oxygen vacancy (V_O) in low-density amorphous InGaZnO4 (ρ = 5.24 g/cm³), 168-atom sample no. 3 by r²SCAN + transition-state theory (remark: a learned potential made the glass; not checked against measurements; corrected for the glass's own relaxation) => lg(D / cm² s⁻¹) at 100 °C for q = +2 -21.2, lg(D / cm² s⁻¹) at 200 °C for q = +2 -16.5, lg(D / cm² s⁻¹) at 300 °C for q = +2 -13.5, lg(D / cm² s⁻¹) at 400 °C for q = +2 -11.4